Computed values

We ran r2SCAN+rVV10 on Rb2Tl2Te3 [C2/m] and found that its ΔE_f is -0.7 eV/atom.

We ran r2SCAN+rVV10 on TlGe2Se4 [Cm] and found that its ΔE_f is -0.4 eV/atom.

When Ca2Au5Ga2 [P4/mmm] is calculated with r2SCAN, the ΔE_f is -0.6 eV/atom.

When Cs2InAmI6 [Fm-3m] is calculated with r2SCAN+rVV10, the ΔE_f is -1.4 eV/atom.

When Li2YPO [P4/mmm] is calculated with r2SCAN, the ΔE_f is -1.9 eV/atom.

We ran r2SCAN+rVV10 on Na2MgZrTe4 [P2/m] and found that its ΔE_f is -1.1 eV/atom.

We ran r2SCAN+rVV10 on Cs3Tl2NpSe6 [C2/m] and found that its ΔE_f is -1.1 eV/atom.

When Mg5Zn [Amm2] is calculated with r2SCAN, the ΔE_f is 0.0 eV/atom.

When Na2GdF6 [P321] is calculated with r2SCAN, the ΔE_f is -3.2 eV/atom.

We ran r2SCAN on Sr3CuGe3 [C2/m] and found that its ΔE_f is -0.6 eV/atom.

We ran r2SCAN on Cr5Ir6Al [Immm] and found that its ΔE_f is -0.4 eV/atom.

We ran r2SCAN on SrTcF6 [R-3] and found that its ΔE_f is -3.2 eV/atom.

We ran r2SCAN on Rb3LuSi2O7 [P63/mmc] and found that its ΔE_f is -2.9 eV/atom.

We ran r2SCAN+U on Ba2Cu2CoAmO7 [Pmm2] and found that its ΔE_f is -2.1 eV/atom.

We ran r2SCAN on MgCu2-type LuAl2 and found that its ΔE_f is -0.5 eV/atom.

When C40H18F10O8 [P-1] is calculated with r2SCAN+rVV10, the ΔE_f is -0.3 eV/atom.